low-density a-InGaZnO4 (ρ = 5.24 g/cm³), O atom (bonded to 1 Ga and 2 Zn; 3.67 Å from the defect) at interstitial H (charge -1; as a hydroxyl; nearest metals Zn at 2.4 Å, Zn at 2.5 Å, Zn at 2.6 Å, In at 3.1 Å and Ga at 3.3 Å) | DFT-r2SCAN (remark: not checked against measurements; a learned potential made the glass; metals trap two of the electrons, and in HSE06 such forms are almost never as stable as charge +1; includes a lasting rearrangement of the glass; without the cell's charged background, about 0.2 eV higher per unit of positive charge; with the core hole its sign may differ) | initial-state O 1s binding-energy shift (relative to its element's mean in the defect-free film) -0.49 eV | initial-state O 1s binding-energy shift (relative to the same atom without the defect) -0.33 eV
non-crystalline SiO2 with 4.1 surface OH groups per square nanometer, tetrakis(dimethylamido)hafnium adsorbed on a full inhibitor layer of 1,3-diisopropylimidazol-2-ylidene (bound by IiPr + H* → C9H17N2*; 0.7 per nm²), 1.45 nm² cell | r2SCAN+rVV10 (remark: not checked against measurements; includes a rearrangement of the surface; one patch of a glass that a learned potential made; the slab has a lower form) | molecular adsorption energy (negative if bound) -1.51 eV